HfZrCTe (No. 186), P_Te center, site fraction 1/8; HSE06; ΔE_sub -0.58 eV
TaW7 (No. 200), Zr_Ta center, site fraction 1/8; OFR2 (remark: doubtful: it includes the strain energy of another functional's geometry); ΔE_sub 1.11 eV
LaYAgZn (P4mm), Zr substituting for Y, 1 in 8; r²SCAN+SOC (remark: doubtful: it includes the strain energy of another functional's geometry); ΔE_sub 0.78 eV
Pd3Bi2MnO8 (No. 2), Pb_Bi center, site fraction 1/4; r²SCAN+rVV10 (remark: doubtful: it includes the strain energy of another functional's geometry); ΔE_sub -0.16 eV